Calculations on double perovskite Cs2F6InNa with PW91 yield a theoretical Eg of 5.17 eV. Calculations on zinc-blende CdS (F-43m) (+3% biaxial strain in the (111) plane, other dimensions held) with TPSS yield a conduction-band effective mass of 0.13 m_0. In experiments on unstrained CdS (wurtzite, P63mc), the electron mass is 0.21 m_e (300 K). Calculations on SrNi2AuGa (P4/nmm) with DFT (PBE) yield a heat of formation of -0.27 eV per atom. With DFT (PBE), we obtain for Co2Al9 (P21/c) an average of the 9 shortest interatomic distances from the Co site of 2.466 Å. With DFT (PBE), we obtain for FMn2N (R-3m) (on the lattice of Fe2NF) an average DOS within approximately ±0.2 eV of the Fermi level of 0.653 states/eV per atom, an avg. Fermi velocity vF of 2.432 10⁵ m/s, a spin polarization near EF of -40.16 % and a maximum spin magnetic moment on a single atom of 2.413 μB. Calculations on C3Hf2Ti (P-3m1) (+1.5% biaxial strain in the (0001) plane) with DFT (PBE) yield a volume per atom of 12.1 Å³/atom. With EAM (force field), we obtain for CoPt (Pm-3m) (remark: doubtful: the cell is unstable against strain in DFT) an isotropic shear modulus μ (Hill approximation) of 40.95 GPa, an aggregate Young's modulus Y (VRH) of 116.0 GPa, an elastic tensor component C11 of 245.6 GPa, an elastic tensor component C12 of 226.7 GPa and an elastic tensor component C44 of 95.85 GPa. In experiments on CoPt (phase not stated), the Young's modulus is 196.13 GPa (tempered after quenching, partly ordered). With r2SCAN+rVV10, we obtain for Co2HfO8W (Amm2) (remark: not the ground state; doubtful: it includes the strain energy of another functional's geometry) a heat of formation of -1.98 eV per atom. Calculations on silicon(IV) selenide (I-42d) with DFT-LDA yield a heat of formation of -0.39 eV per atom. Experiment gives SiSe2 (phase not stated) a formation enthalpy of -177.6 kJ/mol (single crystal, 298.15 K, fluorine combustion calorimetry). With DFT (PBE), we obtain for ScGaN2 (R-3m) a mass per unit volume of 5.562 g/cm³ and a mean nearest-neighbour distance of 2.188 Å. Calculations on Al2As3Ga (Imm2) (-2.4% uniaxial strain along [100]) with DFT (PBEsol) yield a volume per atom of 22.7 Å³/atom. Calculations on GaB3As2Sb2 (P3m1) (at 4 GPa) with PET-OMAD-S (machine-learned potential) yield a volume per atom of 17.2 Å³/atom.